Simulation summary

When the gas-phase dissociative electron attachment e⁻ + OsOF3 → OsOF2⁻ + F is calculated with r2SCAN-D4//ωB97X-D3(BJ) (remark: not checked against measurements), the thermochemical threshold energy at 0 K is 1.78 eV.
We ran ωB97M-V//ωB97X-D3(BJ) on the gas-phase dissociation W(CO)(NO)⁺ → W(NO)⁺ + CO (remark: not checked against measurements; unsure, as CCSD(T) disagrees; a ground state's spin is unsure; spin-contaminated) and found that its dissociation energy at 0 K is 2.12 eV.
When the Σ35 (513)[11-2] symmetric tilt grain boundary in rock-salt MgO is calculated with PBEsol (remark: not checked against measurements), the work of separation is 2.11 J/m².
When the reactant complex of the gas-phase ligand exchange Pt(MeCp)(CH3)3 + AlCl3 → Pt(CH3)3Cl + Al(MeCp)Cl2 (singlet) is calculated with ωB97X-D3(BJ), the Al-C distance (bond that the reaction forms) is 2.18 Å and the Al-C Mayer bond order (bond that the reaction forms) is 0.52.
We ran r2SCAN ΔSCF on a Zn atom (neighbours O at 1.91, 1.94, 1.98 and 2.08 Å; nearest metal Ga at 2.88 Å) in amorphous In-Ga-Zn oxide (In:Ga:Zn = 3:1:2) (defect-free, quenched sample 6) (remark: not checked against measurements; a learned potential made the glass) and found that its core-level Zn 2p binding-energy shift (relative to its element's mean in the defect-free film) is -0.29 eV.
We ran r2SCAN on an O atom (bonded to 1 In, 1 Ga and 1 Zn; 3.55 Å from the defect) at interstitial H (charge +1; as a hydroxyl; nearest metals Zn at 2.4 Å, Zn at 2.4 Å, In at 2.7 Å, In at 3.4 Å and Ga at 3.5 Å) in amorphous In-Ga-Zn-O (In:Ga:Zn = 2:2:1) (remark: not checked against measurements; a learned potential made the glass; without the cell's charged background, about 0.2 eV higher per unit of positive charge; with the core hole its sign may differ) and found that its initial-state O 1s binding-energy shift (relative to its element's mean in the defect-free film) is 0.15 eV and its initial-state O 1s binding-energy shift (relative to the same atom without the defect) is 0.17 eV.
We ran r2SCAN on a Zn atom (bonded to 4 O; 3.17 Å from the defect) at an O vacancy holding one H (charge -1; as H on metal; the missing O was bonded to 2 In and 2 Zn; nearest metals Zn at 1.6 Å, In at 1.9 Å, Zn at 2.3 Å, In at 2.8 Å and Zn at 3.5 Å) in amorphous In-Ga-Zn oxide (In:Ga:Zn = 1:1:2) (remark: not checked against measurements; a learned potential made the glass; metals trap two of the electrons, and in HSE06 such forms are almost never as stable as charge +1; without the cell's charged background, about 0.2 eV higher per unit of positive charge; with the core hole its sign may differ) and found that its initial-state Zn 1s binding-energy shift (relative to its element's mean in the defect-free film) is 0.34 eV and its initial-state Zn 1s binding-energy shift (relative to the same atom without the defect) is 0.06 eV.
We ran RPBE//rev-vdW-DF2 on the reaction 2 RuAl(s) + AlH(CH3)2(g) → Ru2Al3(s) + 1/4 C(s) + 7/4 CH4(g) (remark: this method missed its lab check, putting depositions too far uphill) and found that its electronic reaction energy is -2.33 eV, its reaction free energy with each gas at 1 bar (200 °C) is -2.28 eV, its reaction free energy with each gas at 1 bar (300 °C) is -2.30 eV and its reaction free energy with each gas at 1 bar (400 °C) is -2.30 eV.
When trisilylamine adsorbed on 4H-SiC(0001), with one OH on each top Si atom (coverage 1.02 per nm², intact) is calculated with ωB97M-V//r2SCAN+rVV10 (remark: not checked against measurements; an idealized termination), the adsorption energy (negative if bound) is -0.55 eV.
We ran RPBE//rev-vdW-DF2 on dissociation of adsorbed H2 into 2 adsorbed H atoms on Ru(10-15) at an O precoverage of 11.8 nm⁻² (1.35 nm² cell) (remark: not checked against measurements; the search may have missed a lower arrangement of the layer) and found that its reaction energy (each species adsorbed separately) is 0.06 eV.
We ran PBE0-D3(BJ) on the gas-phase reaction Ta(NtBu)(OtBu)3 → Ta(NtBu)(OtBu)2 + OtBu (remark: not checked against measurements) and found that its bond dissociation enthalpy at 298 K is 473.5 kJ/mol and its reaction entropy at 298 K and 1 bar is 230 J/(mol K).
We ran HSE06 on r2SCAN geometries on an O atom (bonded to 4 In; 3.38 Å from the defect) at an O vacancy (charge 0; the missing O was bonded to 3 In; nearest metals In at 1.7 Å, In at 2.1 Å, In at 2.3 Å, In at 3.3 Å and In at 4.0 Å) in In2O3 in the amorphous state (remark: such values missed their lab check; a learned potential made the glass; the structure isn't a minimum in HSE06; it may ionize in a larger cell) and found that its quadrupole coupling C_Q of ¹⁷O is 2.57 MHz.
We ran r2SCAN on r2SCAN+rVV10 geometries on one Cl2 molecule in hydrogenated amorphous silicon carbon nitride (SiCN:H) with 21 at.% H (model composition Si46N32C26H28) (remark: not checked against measurements; the glass is a bond-switching model; for the intact gas, which may also react with the glass; in some cells the gas is partly an ion, which semilocal DFT favours) and found that its solution energy at the lowest site (from the free gas, negative if bound, median over 5 cells) is 0.19 eV.
When gaseous Ru(allyl)(CO)⁺ (singlet, cation of: (allyl)(carbonyl)ruthenium) is calculated with ωB97M-V//ωB97X-D3(BJ), the electronic energy of the triplet relative to the singlet is 0.23 eV.
When Li_Hf in monoclinic HfO2 is calculated with DD-RSH-CAM, the transition level above valence band (-1/-3) is 2.40 eV and the transition level below conduction band (-1/-3) is 4.38 eV.
We ran HSE06 on r2SCAN geometries on an O atom (bonded to 1 In and 2 Ga at 1.85 to 2.14 Å) in amorphous In-Ga-Zn oxide (In:Ga:Zn = 4:2:3) (defect-free, quenched sample 6) (remark: such values missed their lab check; a learned potential made the glass) and found that its quadrupole coupling C_Q of ¹⁷O is 5.09 MHz.